Simulation summary

r2SCAN+D3(BJ) run on selenium diiodide (space group P4₂/mnm, No. 136) finished: mean atomic volume = 42.0 Å^3/atom
DFT (LDA) run on BAlAsSb (space group P3m1, No. 156) finished: ΔE_f = 0.33 eV per atom
vdW-DF run on zinc germanium nitride (space group P6̄m2, No. 187) (remark: doubtful) finished: mean density of states in a window of roughly ±0.2 eV centred on E_F = 0.519 states/eV per atom
rSCAN run on Si₂GeC (space group P4̄m2, No. 115), +1.6% uniaxial deformation along [110] finished: mean density of states in a window of roughly ±0.2 eV centred on E_F = 0.168 states/eV per atom, average band velocity magnitude at E_F = 4.792 10⁵ m/s
DFT-PBE run on InGaSSe, free-standing 2D crystal, -0.75% equibiaxial in-plane strain (remark: doubtful) finished: electron affinity = 4.58 eV
DFT-r2SCAN run on Co₂ZrSi₂ (space group I4/mmm, No. 139), +2% equibiaxial strain in (001) finished: calculated band gap = 0.00 eV
DFT-PBEsol run on Ag₂CuAl (space group Cm, No. 8), Cm-ordered, unlike-pair fraction 100% finished: mean density of states in a window of roughly ±0.4 eV centred on E_F = 0.267 states/eV per atom
DFT-PBEsol run on ordered Hf₀.₅Ti₀.₅O₂ (space group P3̄m1, No. 164) finished: effective mass of electrons = 1.16 m₀
DFT-HSE06 run on CsCrS₂ (space group R3̄m, No. 166) finished: calculated band gap = 2.23 eV
DFT-HSE06 run on tin dioxide (space group P6₃/mmc, No. 194) finished: calculated band gap = 3.53 eV [expt.: SnO2 (P42/mnm): band gap 3.5 eV (n-type electrode)]
DFT (LDA) run on ordered In₀.₅Ga₀.₅Te (space group I222, No. 23) finished: ΔE_f = -0.21 eV per atom
SevenNet-l3i5 (machine-learned potential) run on ordered MoS₁.₅Se₀.₅, free-standing 2D crystal, +0.5% equibiaxial in-plane strain finished: strain energy per atom = 0.658 meV/atom, mean in-plane stress (σ_xx + σ_yy)/2 (negative in compression) = 0.711 N/m